DFT results

* ordered InP0.5Sb0.5 [P-4m2], +3.6% shear, axes [100] and [001]: PBEsol energy relative to the unstrained cell 3.658 meV/atom, shear stress 1.102 GPa
* Y4Ti3SnO14 [R-3m], +3% shear, axes [1-100] and [11-20]: r2SCAN mean distance to the nearest neighbour 2.026 Å, shortest distance from Sn to its first shell of neighbours 2.034 Å, longest distance from Sn to its first shell of neighbours 2.064 Å